Task: estimate the r2SCAN meta-GGA result for Sc$_2$Cu$_4$Zn$_3$ (space group C2/m, No. 12).
Answer: average volume of scandium atoms by Bader partitioning 10.7 Å^3, average volume of copper atoms by Bader partitioning 15.8 Å^3 and average volume of zinc atoms by Bader partitioning 15.3 Å^3

Task: estimate the r2SCAN+rVV10 result for Cs$_2$Pb$_2$TeS$_2$ (space group C2/m, No. 12).
Answer: average volume of cesium atoms by Bader partitioning 39.2 Å^3, average volume of lead atoms by Bader partitioning 32.4 Å^3, average volume of tellurium atoms by Bader partitioning 55.4 Å^3 and average volume of sulfur atoms by Bader partitioning 35.1 Å^3

Task: estimate the r2SCAN+rVV10 result for ordered Na$_{0.8}$Li$_{0.2}$Bi (space group P4/mmm, No. 123).
Answer: average volume of sodium atoms by Bader partitioning 10.2 Å^3, average volume of lithium atoms by Bader partitioning 4.2 Å^3 and average volume of bismuth atoms by Bader partitioning 44.8 Å^3

Q: What does r2SCAN+rVV10 give for KMgScS$_3$ (space group P2$_1$/m, No. 11)?
A: The average volume of potassium atoms by Bader partitioning is 21.5 Å^3, the average volume of magnesium atoms by Bader partitioning is 5.7 Å^3, the average volume of scandium atoms by Bader partitioning is 10.5 Å^3 and the average volume of sulfur atoms by Bader partitioning is 34.6 Å^3.